* monoclinic Ba₈Zn₇Pt(CO₃)₈F₁₆ (Pm): DFT (r2SCAN) volume 13 Å³ per atom
* rhombohedral KCu₄As₂ (R3̄m): r2SCAN, with faces that a learned potential relaxed and DFT didn't formation energy of a 5 nm particle, from slabs that a learned potential relaxed and DFT didn't -0.108 eV per atom
* monoclinic AgIn₃As₂Te₂ (C2): HSE06+D3 net magnetic moment 0.0 μB per atom
* LiNbO3-type PbNiO₃, neutral O vacancy defect (Vac_O): DFT (r2SCAN) change of the net moment by a vacancy 0.01 μB
* tetragonal Nb₄Fe₄Si₇ (I4/mmm), (1 0 1)-oriented surface: DFT (r2SCAN) surface energy 2.4 J/m²
* cubic FeCo₄Al₃ (Im3̄m), (3 1 0)-oriented surface: DFT (r2SCAN) surface energy 2.6 J/m²
* monoclinic ordered ZnSiSb₀.₅As₁.₅ (C2), start: r²SCAN: GW (G0W0@r2SCAN) calculated band gap 1.5 eV
* orthorhombic BeGeN₂ (Pmc2₁), (0 1 0)-oriented surface: DFT (r2SCAN) ionization potential 6.4 eV
* hexagonal Tb₁₀Si₃Sb₃ (P6̄2m): r2SCAN+rVV10 shear modulus 48 GPa, Young's modulus 120 GPa
* rhombohedral HoSc₂Fe₉ (R3̄m): DFT (r2SCAN) (remark: 4f moments left out) largest atomic moment 2.64 μB, magnetisation 1.26 T, size of the spin polarisation at Fermi level 41 %, lead of parallel spins over the best other order 96 meV per magnetic atom
* tau-Co₂₁Al₂B₆, (1 0 0)-oriented surface: DFT (r2SCAN) surface energy 2.5 J/m²
* orthorhombic HfNbB₃ (Cmcm): DFT-PBEsol formation energy -1.0 eV per atom